Simulation summary

Mo7V (R-3m), neutral vanadium vacancy defect, 32-atom cell | vdW-DF2 | density of states within about 0.4 eV of the Fermi energy: 0.667 states/eV per atom
AgTi2 (I4/mmm), zinc-for-titanium substitution, 1 in 18 | r²SCAN | substitutional energy: 0.1 eV
InSbSe3 (P3m1) | r2SCAN+D3(BJ) | volume per atom: 26 Å^3/atom
AlKTe2 (C2/c) | MS2 (remark: doubtful: it includes the strain energy of another functional's geometry) | enthalpy of formation: -0.8 eV per atom